{"formula": "Fe3AlSi2", "sg": "P4/mmm", "xc": "r²SCAN", "average volume per atom [Å³ per atom]": 10.5}
{"formula": "Fe2Co2Al7", "sg": "C2/m", "xc": "PET-OMat-S (machine-learned potential)", "average volume per atom [Å³ per atom]": 13.3}
{"formula": "Pb4SnS4Se", "sg": "Imm2, no. 44", "xc": "PBEsol", "average volume per atom [Å³ per atom]": 25.8}
{"formula": "Cd2Hg2S2SeTe", "sg": "Amm2", "xc": "r²SCAN", "average volume per atom [Å³ per atom]": 28.9}